First-principles data

HSE06 hybrid DFT run on Ag4Hg2Ge2Te3SSe4 in P1, No. 1 (remark: doubtful: it includes the strain energy of another functional's geometry) finished: mixing energy relative to Ag2HgGeS2Se2 and Ag2HgGeTe2Se2 in the C2 structure = 9.891 meV/atom
CAM-B3LYP run on Ag2HgGeTeSSe2 in P1, No. 1 (remark: doubtful: it includes the strain energy of another functional's geometry) finished: mixing energy relative to Ag2HgGeS2Se2 and Ag2HgGeTe2Se2 in the C2 structure = 8.234 meV/atom